* GaTiB [P6̄m2], ε_biax = +1% in the (0001) plane, all other strains zero: DFT-HSE06 density of states within about 0.2 eV of the Fermi level 0.111 states/eV per atom, energy relative to the unstrained cell 3.822 meV/atom, mean in-plane stress, positive in tension 4.873 GPa
* GaP [Fm3̄m], in the unit cell of InP: WC+SOC density of states within about 0.2 eV of the Fermi level 0.682 states/eV per atom, mean Fermi velocity 7.350 10⁵ m/s
* PbSnHg₂As₄ [I4̄2m]: r²SCAN+SOC density of states within about 0.2 eV of the Fermi level 0.126 states/eV per atom
* Pd₅LaP [P4/mmm]: optB88-vdW density of states within about 0.2 eV of the Fermi level 0.455 states/eV per atom
* CaYC4 [Cmmm]: N12 density of states within about 0.2 eV of the Fermi level 0.154 states/eV per atom
* L12 Pt₃Ti [Pm3̄m]: DFT-PBEsol (remark: doubtful) density of states within about 0.2 eV of the Fermi level 0.453 states/eV per atom
* MgRuIrGe [F-43m]: DFT-PBEsol density of states within about 0.2 eV of the Fermi level 0.406 states/eV per atom, mean Fermi velocity 6.399 10⁵ m/s, shear modulus (Hill average) 96.23 GPa, Young's modulus (Hill average) 250.2 GPa, elastic constant C11 345.0 GPa, elastic constant C12 140.3 GPa
* Co₂CaSi₂ [I4/mmm]: WC density of states within about 0.2 eV of the Fermi level 0.431 states/eV per atom
* NbIr3 [Pm-3m], +3% uniaxial strain along [111], other dimensions held: SCAN density of states within about 0.2 eV of the Fermi level 0.347 states/eV per atom, mean Fermi velocity 6.344 10⁵ m/s, energy relative to the unstrained cell 27.65 meV/atom, uniaxial stress, positive in tension 19.87 GPa
* AlZnPd₃Ca [P2/m]: r²SCAN+rVV10 density of states within about 0.2 eV of the Fermi level 0.340 states/eV per atom
* Sb₃Al₂AsN₂P₂ [Cm], in the unit cell of In₃Al₂AsN₂P₂: AM05 density of states within about 0.2 eV of the Fermi level 0.274 states/eV per atom
* AlGaZr [Pmma]: DFT-r2SCAN density of states within about 0.2 eV of the Fermi level 0.312 states/eV per atom
* Si₂CGe [P3m1], ε_biax = +2.4% in the (0001) plane, all other strains zero: DFT-r2SCAN density of states within about 0.2 eV of the Fermi level 0.152 states/eV per atom, mean Fermi velocity 4.017 10⁵ m/s, Drude plasma energy (mean over directions) 1.989 eV, Drude plasma energy (in the basal plane) 2.212 eV, Drude plasma energy (along c) 1.440 eV, resistivity times mean free path, ρλ (mean over directions) 53.58 10⁻¹⁶ Ω m²
* Al₂Pd₄YCa [P6̄m2]: DFT-PBEsol density of states within about 0.2 eV of the Fermi level 0.501 states/eV per atom, shear modulus (Hill average) 36.08 GPa, Young's modulus (Hill average) 94.94 GPa, elastic constant C11 158.2 GPa, elastic constant C12 87.34 GPa, elastic constant C13 53.57 GPa
* VTi₃Ta₂C₃ [P3m1]: BEEF-vdW density of states within about 0.2 eV of the Fermi level 0.820 states/eV per atom
* AgNiBa₂As₂ [P6̄m2]: r²SCAN+rVV10 density of states within about 0.2 eV of the Fermi level 0.616 states/eV per atom
* BeAg2SnTe4 [I-42m], +2.25% shear strain between [100] and [001]: MS-B86bl density of states within about 0.2 eV of the Fermi level 0.144 states/eV per atom
* Al₃W [Pm3̄m]: DFT-PBEsol density of states within about 0.2 eV of the Fermi level 0.763 states/eV per atom, mean Fermi velocity 4.137 10⁵ m/s
* RhNaF₆ [R3̄]: DFT (LDA) density of states within about 0.2 eV of the Fermi level 0.861 states/eV per atom, spin polarisation near the Fermi level -99.82 %, largest spin moment on one atom 1.155 μB
* Al₃Zn₂ [R3̄m]: BLYP density of states within about 0.2 eV of the Fermi level 0.358 states/eV per atom
* Zr3NbZn2 [P4/mmm]: DFT (LDA) density of states within about 0.2 eV of the Fermi level 0.880 states/eV per atom
* Zr₂HfCN₂ [Imm2]: DFT-HSE06 density of states within about 0.2 eV of the Fermi level 0.225 states/eV per atom
* CaMgZn2Al2 [P-3m1], on the lattice of BaMgZn2Al2: GAM density of states within about 0.2 eV of the Fermi level 0.355 states/eV per atom
* SnNi [P6₃/mmc], under uniaxial strain of -0.75% in the [0001] direction: OFR2 density of states within about 0.2 eV of the Fermi level 0.505 states/eV per atom, mean Fermi velocity 7.213 10⁵ m/s, energy relative to the unstrained cell 0.427 meV/atom, uniaxial stress, positive in tension -1.146 GPa
* SrCd2Ga2 [I4/mmm]: WC density of states within about 0.2 eV of the Fermi level 0.364 states/eV per atom
* AlRu₅ [P6̄2m]: DFT-PBEsol density of states within about 0.2 eV of the Fermi level 1.240 states/eV per atom, Drude plasma energy (mean over directions) 4.326 eV, Drude plasma energy (in the basal plane) 4.362 eV, Drude plasma energy (along c) 4.252 eV, resistivity times mean free path, ρλ (mean over directions) 8.543 10⁻¹⁶ Ω m², resistivity times mean free path, ρλ (in the basal plane) 8.606 10⁻¹⁶ Ω m²
* PdPt₃Si₂ [C222]: DFT (LDA) density of states within about 0.2 eV of the Fermi level 0.307 states/eV per atom
* HfNbS₄ [P6̄m2]: r²SCAN+rVV10 density of states within about 0.2 eV of the Fermi level 0.535 states/eV per atom
* CoRh2Pt [I-4m2]: SCAN density of states within about 0.2 eV of the Fermi level 1.105 states/eV per atom, mean Fermi velocity 3.124 10⁵ m/s, spin polarisation near the Fermi level -18.15 %, largest spin moment on one atom 2.164 μB
* AgAu₅Si [P4/mmm]: PBEsol+D3(BJ) (remark: doubtful) density of states within about 0.2 eV of the Fermi level 0.337 states/eV per atom
* AlCu₂Y₃ [P4/mmm]: DFT-HSE06 density of states within about 0.2 eV of the Fermi level 0.508 states/eV per atom
* Zn₂PdMg [P4/mmm]: LDA+SOC density of states within about 0.2 eV of the Fermi level 0.285 states/eV per atom, mean Fermi velocity 10.90 10⁵ m/s